LaMg₉Ni₃ (C2/m) | r²SCAN | wavelength at the reflectance minimum 720 nm | dip reflectance 61 %
Sr4Au3Zn (Pmm2) | r²SCAN | wavelength at the reflectance minimum 400 nm | dip reflectance 33 %
LaMg₂Ge₂ (I4/mmm) | r²SCAN | wavelength at the reflectance minimum 420 nm | dip reflectance 47 %
BaNi₂SbAs (P4/nmm) | r²SCAN | wavelength at the reflectance minimum 510 nm | dip reflectance 28 %
Sc₅Ni₃ (P6₃/mcm) | r²SCAN | wavelength at the reflectance minimum 630 nm | dip reflectance 49 %
Ta₁₅W (Pm3̄m) | r²SCAN | wavelength at the reflectance minimum 560 nm | dip reflectance 37 %
Ba₂AgGa₄Si₃ (P4̄m2) | r²SCAN | wavelength at the reflectance minimum 550 nm | dip reflectance 55 %
Sc₆In₂N (Fm3̄m) | r²SCAN | wavelength at the reflectance minimum 510 nm | dip reflectance 41 %
Sr₅Ag₄In (P4/mmm) | r²SCAN | wavelength at the reflectance minimum 560 nm | dip reflectance 43 %
CaAu₂Ga₆ (P4/mmm) | r²SCAN | wavelength at the reflectance minimum 410 nm | dip reflectance 78 %
Sc₆Ge₂PTe₃ (C2/m) | r²SCAN | wavelength at the reflectance minimum 500 nm | dip reflectance 35 %
Tm₃Cu₄Sn₄ (Immm) | r²SCAN | wavelength at the reflectance minimum 580 nm | dip reflectance 45 %